DFT results

triclinic Ga2Be6Cd27S35 (P1, #1) was studied in r2SCANh, where its computed band gap including spin-orbit coupling equals 1.27 eV and its formation energy ΔEcp relative to the most competing phases equals 53 meV atom⁻¹.
Within HSE, orthorhombic InCa4TlLi2O8 (Cmmm, #65) is found to have a computed band gap including spin-orbit coupling of 2.62 eV.
Ag7RhP8N16 (P2) was studied in r2SCANh, where its computed band gap including spin-orbit coupling equals 2.39 eV, its volumetric mass density equals 6.31 g/cm³ and its formation energy ΔEcp relative to the most competing phases equals 164 meV atom⁻¹.
Within r2SCANh, rhombohedral Al15Ga16Si2As31 (R3m, #160) is found to have a computed band gap including spin-orbit coupling of 0.73 eV and a formation energy ΔEcp relative to the most competing phases of 33 meV atom⁻¹.
Within r2SCANh, Zn16OsSi15N32 (P1) is found to have a computed band gap including spin-orbit coupling of 2.21 eV, a volumetric mass density of 5.27 g/cm³ and a formation energy ΔEcp relative to the most competing phases of 54 meV atom⁻¹.
Within r2SCAN's bands with HSE06's correction to the gap (with spin-orbit coupling), monoclinic Cd3I5 (C2/m, #12) (temperature: 300, carriers: holes, doping: 19) is found to have a computed band gap including spin-orbit coupling of 2.64 eV.
Ag16Cd7PdSi8Se24S8 (Cm) was studied in r2SCANh, where its computed band gap including spin-orbit coupling equals 0.63 eV, its volumetric mass density equals 5.28 g/cm³ and its formation energy ΔEcp relative to the most competing phases equals 47 meV atom⁻¹.
PbHf2Ge9O24 (P-31m) was studied in r²SCAN, where its computed band gap including spin-orbit coupling equals 2.01 eV.
triclinic OsTi7Ga8O28 (P1, #1) was studied in HSE, where its computed band gap including spin-orbit coupling equals 2.62 eV and its volumetric mass density equals 4.58 g/cm³.
Mg16IrAs7N24 (Pm) was studied in r2SCANh, where its computed band gap including spin-orbit coupling equals 1.90 eV, its volumetric mass density equals 4.16 g/cm³ and its formation energy ΔEcp relative to the most competing phases equals 53 meV atom⁻¹.
Within HSE, Dy12Ti2Si10O41 (C2/m) (remark: 4f levels left out) is found to have a computed band gap including spin-orbit coupling of 4.62 eV.
triclinic Sn12Al23AgTe12 (P1, #1) was studied in HSEsol, where its computed band gap including spin-orbit coupling equals 0.69 eV, its volumetric mass density equals 4.36 g/cm³ and its formation energy ΔEcp relative to the most competing phases equals 110 meV atom⁻¹.
Within HSE, monoclinic K15BaO(CN2)7(OH) (Cm, #8) is found to have a computed band gap including spin-orbit coupling of 4.59 eV.
Within HSEsol, triclinic W6ThLa3O24 (P1, #1) is found to have a computed band gap including spin-orbit coupling of 2.18 eV, a volumetric mass density of 7.15 g/cm³ and a formation energy ΔEcp relative to the most competing phases of 45 meV atom⁻¹.
monoclinic Al2GaCuLi2Ge6N12 (Pc, #7) was studied in HSE, where its computed band gap including spin-orbit coupling equals 2.68 eV.
triclinic Na20Ag4Ge7RuSe28 (P1, #1) was studied in HSEsol, where its computed band gap including spin-orbit coupling equals 1.51 eV, its volumetric mass density equals 4.09 g/cm³ and its formation energy ΔEcp relative to the most competing phases equals 42 meV atom⁻¹.